Computed values

According to DFT-r2SCAN, Rb4CuHg3F12 (I4/mmm) has a size of the spin moment per copper atom with spin-orbit interaction included of 0.76 μ_B. According to DFT-r2SCAN, Pd₃Te (Fm3̄m) has a 4d-projected local density of states at the Fermi level per eV per palladium atom of 0.34, a 5s-projected local density of states at the Fermi level per eV per tellurium atom of 0.041 and a 5p-projected local density of states at the Fermi level per eV per tellurium atom of 0.42.